ordered In<sub>1.25</sub>Al<sub>0.75</sub>NAs (space group R3m) by WC (remark: doubtful: it includes the strain energy of another functional's geometry) → formation enthalpy -0.17 eV/atom
tin(II) sulfide (SnS) (space group P6<sub>3</sub>/mmc) by mBEEF → formation enthalpy -0.24 eV/atom [experiment: SnS (Pnma): formation enthalpy -100 kJ/mol (298 K)]
zirconium digermanide (ZrGe<sub>2</sub>) (space group I4/mmm) by OFR2 → formation enthalpy -0.34 eV/atom
Cd<sub>7</sub>S<sub>5</sub>SeTe (space group R3m) by DFT-PBEsol → formation enthalpy -0.55 eV/atom
Hf3S5Te (space group P3m1) by rev-vdW-DF2 → formation enthalpy -1.57 eV/atom
Mo5Ru (space group P4/mmm) by SevenNet-0 (machine-learned potential) → formation enthalpy -0.04 eV/atom
B<sub>2</sub>PSb (space group I-42d) by PET-MAD-S 1.6 (machine-learned potential) → formation enthalpy -0.02 eV/atom
Cu5Ir (space group P4/mmm) by r2SCAN+rVV10 (remark: doubtful: it includes the strain energy of another functional's geometry) → formation enthalpy 0.08 eV/atom
Hf-Ir-Sn compound HfIrSn (space group F-43m) by BLYP (remark: doubtful: it includes the strain energy of another functional's geometry) → formation enthalpy -0.65 eV/atom
Sn<sub>4</sub>Ge<sub>5</sub>Si<sub>5</sub> (space group R3m) by PET-OMat-S (machine-learned potential) → formation enthalpy 0.11 eV/atom
Ca-Cu-Au-Sn compound CaCuAuSn<sub>2</sub> (space group P2/c) by SOGGA (remark: doubtful: it includes the strain energy of another functional's geometry) → formation enthalpy -0.43 eV/atom
NiAs-type SnPt by RPA@r2SCAN → formation enthalpy -0.62 eV/atom [experiment: formation enthalpy -117 kJ/mol (NiAs type, 298 K)]
Ti4AuAsN2 (space group P-6m2) by RPA@r2SCAN → formation enthalpy -1.18 eV/atom
Ta-Pt compound Ta<sub>8</sub>Pt (space group I4/mmm) by SevenNet-0 (machine-learned potential) → formation enthalpy -0.21 eV/atom
hafnium aluminum nitride Hf<sub>5</sub>Al<sub>2</sub>N<sub>3</sub> (space group R-3m) by DFT-HSE06 (remark: doubtful: it includes the strain energy of another functional's geometry) → formation enthalpy -1.26 eV/atom
Nb6GaCo (space group Pm-3) by SCAN (remark: doubtful: it includes the strain energy of another functional's geometry) → formation enthalpy -0.13 eV/atom
Ag-Pd compound Ag<sub>9</sub>Pd (space group P4/m) by DFT-PBEsol → formation enthalpy -0.02 eV/atom
Ru-Pt-Al compound Ru<sub>2</sub>PtAl<sub>4</sub> (space group R-3m) by optB86b-vdW → formation enthalpy -0.63 eV/atom
zirconium chromium sulfide Zr<sub>4</sub>CrS<sub>4</sub> (space group I4/m) by DFT-PBEsol → formation enthalpy -1.32 eV/atom
Zr-Hg-Al compound Zr<sub>2</sub>HgAl (space group P4/mmm) by DFT-HSE06 (remark: doubtful: it includes the strain energy of another functional's geometry) → formation enthalpy -0.41 eV/atom
Fe-Co-Mn compound Fe<sub>3</sub>Co<sub>2</sub>Mn (space group P-3m1) by MACE-MPA-0 (machine-learned potential) → formation enthalpy 0.03 eV/atom
SbGaNAs (space group Pmm2) by DFT (LDA) (remark: doubtful: it includes the strain energy of another functional's geometry) → formation enthalpy 0.16 eV/atom
potassium tantalum iodide K<sub>2</sub>TaI<sub>6</sub> (space group Fm-3m) by SCAN (remark: doubtful: it includes the strain energy of another functional's geometry) → formation enthalpy -1.10 eV/atom
TiMoN2 (space group P63/mmc) by PET-OMat-S (machine-learned potential) → formation enthalpy -1.05 eV/atom